First-principles data

Within rev-vdW-DF2//r2SCAN+rVV10, bis(ethylbenzene)molybdenum adsorbed on a full inhibitor layer of (dimethylamino)trimethylsilane (bound by SiMe3(NMe2) + H* → SiC3H9* + C2H7N; 2.8 per nm²) on a-SiO2 with an OH site density of 4.1 sites/nm² (in-plane cell area 1.45 nm²) (remark: not checked against measurements; one patch of a glass that a learned potential made; the slab has a lower form) is found to have a molecular E_ads, negative for exothermic adsorption of -0.61 eV.
An In atom (bonded to 6 O at 2.10 to 2.34 Å) in underdense amorphous InGaZnO4 of density 5.53 g/cm³ (pristine, quenched model 2) was studied in HSE06 on r2SCAN geometries (remark: such values missed their lab check, which had only other elements; a learned potential made the glass), where its ¹¹⁵In C_Q equals -197 MHz.
The reaction Hf-O + NH3 → Hf-NH2 + H-O of one molecule with one Hf-O bond in amorphous phase of HfO2 (one site picked for a low TS, d(Hf–O) = 3.55 Å, CN(attacked Hf) = 6 O, CN(leaving O) = 3 Hf, ∠Hf–O–Hf = 85°, 95°, 126° to the bond) was studied in PBE0-D3(BJ) on r2SCAN+rVV10 geometries (remark: barely checked against measurements; a learned potential made the glass; other bonds change too; probably about 0.2 eV too low, to judge by coupled cluster on molecules; the search is unsure in glasses with a metal; the attacked bond doesn't fully break; counted from a lower form of the glass), where its E_TS (vs. free gas + empty glass) equals 0.64 eV.
the gas-phase electron-impact dissociative ionization e + W(CO)4(N2) → W(CO)3(N2)⁺ + CO + 2e was studied in PBE0-D3(BJ)//ωB97X-D3(BJ) (remark: not checked against measurements), where its thermochemical onset at 0 K equals 10.04 eV.
Within rev-vdW-DF2, CHCHCHCHCH* + O* → CHCHCHCHC* + OH* on Ru(10-11) (remark: this method missed its lab check) is found to have an activation energy relative to the separately adsorbed reactants of 1.27 eV.
An O atom (bonded to 3 In and 1 Zn; 3.78 Å from the defect) at an O vacancy (charge +2; the missing O was bonded to 4 In; nearest metals In at 2.1 Å, In at 2.2 Å, In at 2.6 Å, In at 2.9 Å and In at 3.5 Å) in amorphous In-Ga-Zn oxide (In:Ga:Zn = 2:1:1) was studied in HSE06 on r2SCAN geometries (remark: such values missed their lab check; a learned potential made the glass), where its ¹⁷O QCC (C_Q) equals -3.30 MHz.
The gallium monovacancy (V_Ga) in monoclinic Ga2O3 (Ga_tet site, net charge -3, defect conc. 1E20/cm³, temperature 300 K, relaxation-time approx., excluding free-carrier scattering) was studied in HSE06 (partly with r2SCAN force constants) + T-matrix and Boltzmann transport (remark: the same calculation in r2SCAN missed its lab check on dopants that give free carriers; the defect's scattering is probably a little low; the change in the bonds probably reaches beyond the atoms calculated; a lower structure may have been missed; this charge state may not be the stable one), where its 50% accumulation frequency of the lattice thermal conductivity equals 1.9 THz and its mean free path below which phonons carry 50% of the heat equals 70 nm.
acetic acid (CH3COOH) on pristine GaN(10-10) (molecularly adsorbed at 1.01 per nm²) was studied in rev-vdW-DF2//r2SCAN+rVV10 (remark: not checked against measurements; at best metastable, as a reacted form is lower in r2SCAN+rVV10), where its E_slab+ads − E_slab − E_ads,free equals -1.36 eV.
Within transition-state theory on HSE06-D3(BJ)//r2SCAN+rVV10, the reaction RuO4 → RuO4* (in which the surface's Si-N bond parts) at a full inhibitor layer of acetylacetone (enol) (bound by Hacac + NH2* → C5H7O2* + NH3; 3.4 per nm²) on amorphous Si3N4 surface with 4.3 NH2 nm⁻² and 4.3 NH nm⁻² (in-plane cell area 1.16 nm², pressure of the gas 10 Pa) (remark: not checked against measurements; from a constrained structure, not a true saddle; its edge-sharing tetrahedra may be unusually reactive; one patch of a glass that a learned potential made; the slab has a lower form; with estimated vibrations) is found to have a log10 k_fwd (k_fwd in s⁻¹, adsorbed reactant) at 250 °C of -11.0.
An S atom (bonded to 4 F) of gaseous sulfur tetrafluoride (SF4) (isolated-molecule calculation) was studied in PBEsol ΔSCF on r2SCAN+rVV10 geometries, where its vacuum-referenced S 2p3/2 core-level binding energy calibrated against one experimental peak equals 177.05 eV and its S 2p3/2 core-level shift with respect to S bound to 2 H atoms in gaseous H2S equals 6.85 eV.
Within r2SCAN+rVV10, magnesium and hafnium co-doped GaN, hexagonal BN-like polymorph with planarity enforced, 8.33% and 8.33% of cation sites respectively (stress-free, Ga40Mg4Hf4N48 SQS supercell, one configuration) is found to have an average effective coordination number of Ga of 3.7, an average bond length of Ga of 1.958 Å, an average effective coordination number of Mg of 4.3, an average bond length of Mg of 2.092 Å, an average effective coordination number of Hf of 4.5 and an average bond length of Hf of 2.078 Å.
the gas-phase dissociation TiCl3(NHtBu) → TiCl2(NHtBu) + Cl was studied in ωB97M-V//ωB97X-D3(BJ) (remark: not checked against measurements), where its D_0 equals 3.91 eV.
An ordered alloy with Te on 1 of 16 Si sites in Si [Fd-3m] (neutral Si15Te cell of symmetry F-43m, in shear on (111) along [11-2], other stresses relaxed) was studied in DFT (PBEsol), where its true stress in shear at 1.4% strain equals 0.41 GPa, its true stress in shear at 3.5% strain equals 0.91 GPa, its true stress in shear at 5.2% strain equals 1.25 GPa and its true stress in shear at 5.7% strain equals 1.32 GPa.
Within HSE06 on r2SCAN geometries, a Ga atom (bonded to 4 O; 3.30 Å from the defect) at an O vacancy holding one H (charge -1; as H on metal; the missing O was bonded to 1 Ga and 2 Zn; nearest metals Zn at 1.6 Å, Zn at 1.7 Å, Zn at 2.1 Å, Zn at 2.2 Å and Zn at 3.3 Å) in In-Ga-Zn oxide (amorphous, 1:1:4 metal atomic ratio) (remark: such values missed their lab check; a learned potential made the glass; it may ionize in a larger cell; metals trap two of the electrons, and in HSE06 such forms are almost never as stable as charge +1; includes a lasting rearrangement of the glass) is found to have a ⁷¹Ga quadrupolar coupling constant C_Q of -7.8 MHz.
Interstitial H paired with interstitial O in Al2 Cu1 [I4/mcm] (θ-phase supercell with 96 lattice sites, H–O distance 1.04 Å, 2 shared host neighbours, 3 Al around H and 3 around O) was studied in r2SCAN meta-GGA (remark: not checked against measurements), where its pair binding energy (positive when binding is favorable) equals -1.765 eV.
Within r2SCAN+rVV10, an unsupported 6-cation-layer ZrO2 (101) slab cleaved from the tetragonal P42/nmc phase (indexed using lattice constants 3.6 × 3.6 × 5.2 Å, uncoated, 1 V_O and 2 Zr-site La per lateral cell of 45 Å², dopants confined to the outermost cation plane) (remark: this method missed its lab check; the doped film is only metastable with the dopants in the middle) is found to have a La segregation energy with respect to the middle of the slab (negative values favour segregation) of -1.068 eV per La.